Computed values

* ordered In0.6Ga0.2Al0.2P (R3m), Sb incorporated on the Ga sublattice, sublattice concentration 1/4: PBEsol substitution energy 2.0 eV